First-principles data

crystal & space group & case & method & remark & result \\
\hline
gaseous InMe2(GeH3)⁻ & - & doublet, anion of: (germyl)dimethylindium & ωB97X-D3(BJ) & - & vibrational zero-point energy 2.489 eV \\
gaseous BCl(OH2) & - & name: aquachloroboron & ωB97X-D3(BJ) & - & vibrational zero-point energy 0.689 eV; lowest harmonic wavenumber ν̃_min 52 cm-1; highest vibrational frequency in the harmonic approximation 3919 cm-1 \\
a-InGaZnO4 (cooling rate 3 K/ps) & - & O atom (bonded to 1 In, 1 Ga and 1 Zn; 3.17 Å from the defect) at an O vacancy holding one H (charge -1; as H on metal; the missing O was bonded to 3 In; nearest metals In at 1.9 Å, In at 1.9 Å, In at 2.0 Å, Zn at 2.9 Å and Ga at 3.5 Å) & LAK on r2SCAN geometries & such values missed their lab check; a learned potential made the glass; metals trap two of the electrons, and in HSE06 such forms are almost never as stable as charge +1; includes a lasting rearrangement of the glass & ¹⁷O QCC (C_Q) 3.70 MHz \\
bare Mo(110) slab & - & bis(ethylbenzene)molybdenum adsorbed on a full inhibitor layer of butanal (bound by butanal → C4H7O* + ½ H2; 5.9 per nm²), in-plane cell area 1.54 nm² & optB88-vdW//r2SCAN+rVV10 & not checked against measurements & E_ads of the molecule (negative = bound) -0.87 eV \\
Si(110) at 1 ML H coverage (one H on every top-layer Si) & - & SiCl4 adsorbed, 10 Pa gas pressure, 1.25 nm² cell & transition-state theory on ωB97M-V//r2SCAN+rVV10 & not checked against measurements & lg θeq for molecular adsorption at 250 °C, with no reactions considered -8.9 \\
hydrogenated amorphous silicon carbonitride (SiCN:H) with 39% H (modelled as Si36N22C28H54) & - & reaction Si-CH3 + H2O → Si-OH + CH4 of one molecule with one Si-CH3 bond, mean over 3 typical bonds & r2SCAN on r2SCAN+rVV10 geometries & barely checked against measurements; the glass is a bond-switching model; probably about 0.2 eV too low, to judge by coupled cluster on molecules & transition-state energy relative to the gas-phase molecule and pristine glass 2.04 eV; E_act with respect to the molecule's most favorable state next to the bond 2.40 eV \\
O2 adsorbed on bare α-MoO3(010) & - & coverage 0.77 per nm², intact & HSE06-D3//r2SCAN+rVV10 & not checked against measurements & Ead (negative values indicate attraction to the surface) -0.07 eV \\
Ge & Fd-3m & Bi on Ge's site at the extrinsic stacking fault on (111), charge 0, with its carrier, as in a heavily doped crystal & r2SCAN (VASP) & - & relaxation volume Ω_rel in the bulk-like region distant from the fault 22.1 Å^3 \\